Computed values

[r2SCAN shifted to the HSE06 gap] K3MoO7P [C2/m]: RI at 589 nm (4° from the c axis) = 1.70, refractive index along the b axis at 589 nm = 1.80, 589 nm index of refraction with vibration direction approximately normal to (100) = 1.80
[r2SCAN] In9Ni2K [P6/mmm]: σ_abs/V for a small spherical nanoparticle in water at λ = 400–700 nm = 12 μm²/μm³, σ_abs/V for a small spherical nanoparticle in water at λ = 700–1350 nm = 3.0 μm²/μm³
[r2SCAN+U] NiTlCsF6 [Imma]: spacing between the uppermost valence band and the next one of like spin = 0.02 eV
[r2SCAN] Rb6Si10O23 [P-62m]: me* (DOS) = 0.49 m₀, conduction band effective density of states Nc at 300 K = 8.7e+18 per cm³, spacing of the two lowest CBs = 1.82 eV, hole effective mass mh* = 7.0 m₀, density of states effective mass of holes = 16 m₀, effective density of states for holes at T = 300 K = 1.6e+21 per cm³
[r2SCAN] Rb2PbF6 [P-3m1]: ratio of bulk to shear moduli (K/G) = 1.93, speed of longitudinal sound waves = 3.00 km s⁻¹, sound velocity vT (shear mode) = 1.66 km s⁻¹, mean sound speed = 1.85 km s⁻¹, characteristic Debye temperature Θ = 212 K, minimum lattice thermal conductivity = 0.52 W/m·K
[r2SCAN] Pt3PdLa3 [Imm2]: plasma frequency = 3.51 eV, rms band velocity at the Fermi level = 4.23 ×10⁵ m/s, figure of merit ρ0λ = 18.4 ×10⁻¹⁶ Ω m², plasma frequency along the direction where it is lowest = 3.28 eV, ħω_p (max) = 3.72 eV, product of resistivity and electron mean free path along the most favourable axis = 15.4 ×10⁻¹⁶ Ω m²
[r2SCAN] ZrEuS3 [Pnma]: R(450 nm) = 32 %, R(550 nm) = 25 %, R(633 nm) = 23 %, R(650 nm) = 23 %
[r2SCAN] Tl2MgHfO6 [R3]: E above hull = 58 meV atom⁻¹, cohesive energy (E_coh) = 5.00 eV atom⁻¹, ρ = 9.28 g cm⁻³, formation enthalpy with spin-orbit coupling = -2.050 eV atom⁻¹